formula & system & functional & remark & result \\
\hline
Cs adatom on free-standing 1H-TaS2 monolayer with a Ta monovacancy & saddle-point geometry for through-sheet diffusion & rev-vdW-DF2 & - & distance from the sheet's mid-plane 0.00 angstrom; Bader charge on the Cs atom 0.63 e; m_Hirshfeld(Cs) 0.00 μ_B; total spin moment M_tot 0 μ_B; shortest Cs-S distance 2.97 angstrom; shortest Cs-Ta distance 3.38 angstrom \\
dissociative electron attachment to gas-phase CuCl(NH3) producing CuCl⁻ and NH3 & - & r2SCAN-D4//ωB97X-D3(BJ) & not checked against measurements & minimum energy thermochemically required for the reaction at 0 K 0.40 eV \\
S_W defect 4.6 Å below the W(100) surface & - & rev-vdW-DF2 & this method missed its lab check on pure metals & substitution energy of S for W (S referenced to gas-phase H2S minus H2, W to solid W) 2.62 eV \\
amorphous HfO2 surface with an OH density of 6.7 nm⁻² & reaction O-[C4H12NSi]* + HfCp(NMe2)3 → O-Hf(C5H5)(NMe2)2* + [C4H12NSi]NMe2 (HfCp(NMe2)3 = (cyclopentadienyl)tris(dimethylamido)hafnium) at a full inhibitor layer of bis(dimethylamino)dimethylsilane (bound by SiMe2(NMe2)2 + H* → SiC4H12N* + C2H7N; 1.7 per nm²), 10 Pa gas pressure, 1.19 nm² cell & transition-state theory on rev-vdW-DF2//r2SCAN+rVV10 & not checked against measurements; a higher saddle may lie on the way; an unconfirmed saddle; one patch of a glass that a learned potential made; other bonds change too; with estimated vibrations & log10 of the site-normalized net reaction rate in s⁻¹ at 150 °C, with competing channels neglected -25.5; log10 of the site-normalized net reaction rate in s⁻¹ at 250 °C, with competing channels neglected -22.0; log10 of the site-normalized net reaction rate in s⁻¹ at 350 °C, with competing channels neglected -19.6 \\
clean Cu(111) surface & RuO4 adsorbed on a full inhibitor layer of benzotriazole (bound by benzotriazole → C6H4N3* + ½ H2; 4.7 per nm²), less one molecule per cell,, surface cell area 1.48 nm² & rev-vdW-DF2//r2SCAN+rVV10 & not checked against measurements; it binds more strongly between the inhibitors; the adsorbed precursor is ionized, so this holds only at about one per cell & energy of molecular adsorption, with negative values meaning bound -0.53 eV \\
gaseous P(OMe)2⁺ & singlet, cation of: dimethoxophosphorus & ωB97X-D3(BJ) & - & net atomic charge of phosphorus in the Hirshfeld scheme 0.65 e; minimum Hirshfeld charge of any OMe ligand 0.17 e; maximum Hirshfeld group charge q(OMe) of an individual methoxo ligand 0.18 e \\
wurtzite-type GaN with scandium substituted on 25% of the cation sites & (0001) film, biaxial strain ε = -1%, one Ga36Sc12N48 quasirandom cell, no domain walls & r2SCAN+rVV10 & - & clamped-ion term e33^(0) -0.94 C m⁻²; internal-strain contribution to the piezoelectric constant e33 2.18 C m⁻²; clamped-ion elastic stiffness C33 396 GPa \\
gaseous Mo(CO)2(PF3) & name: dicarbonyl(trifluorophosphine)molybdenum & ωB97M-V//ωB97X-D3(BJ) & - & spin multiplicity of the ground state 1 \\
single Cr atom on freestanding 1T-PtS2 monolayer with two S vacancies at nearest sites on opposite faces & - & r2SCAN+rVV10 & this method missed its lab check; may not be converged; the empty opening is metastable; the highest hop lies on one face, not in the crossing & ETS − E_free atom for penetration through the sheet -3.10 eV; energy at the through-sheet saddle point with respect to bulk chromium 0.65 eV; energy of the penetration transition state referenced to the adatom on the pristine sheet -1.18 eV \\
the gas-phase addition WOCl4 + CH3OH → W(CH3O)(OH)Cl4 & - & CCSD(T)//ωB97X-D3(BJ) & not checked against measurements & H(products) − H(reactants) at 298 K -22.0 kJ mol⁻¹ \\
RuAl(110) + 12.0 N/nm² (adsorbed on the bare surface) & 1.00 nm² supercell & r2SCAN+rVV10 & a rebuilt layer, which a real surface needn't reach; r2SCAN+rVV10's magnetism here may be an artefact & mean Bader charge (added N bonded to 3 Al and 1 Ru, with at least one of those over 0.6 Å above it) -2.12 e; mean N-Al bond length (added N bonded to 3 Al and 1 Ru, with at least one of those over 0.6 Å above it) 1.897 Å; mean N-Ru bond length (added N bonded to 3 Al and 1 Ru, with at least one of those over 0.6 Å above it) 1.978 Å \\
amorphous SiO2 surface with an OH density of 4.1 nm⁻² & N,N-dimethylaniline adsorbed, surface cell area 1.45 nm² & r2SCAN+rVV10 & one patch of a glass that a learned potential made; the slab has a lower form & change in surface dipole moment per simulation cell upon adsorption (positive when its positive end faces outward) -0.02 e Å; zero-point energy correction to the adsorption energy 0.04 eV; harmonic ΔS of adsorption at 250 °C and 1 bar -182 J/(mol K) \\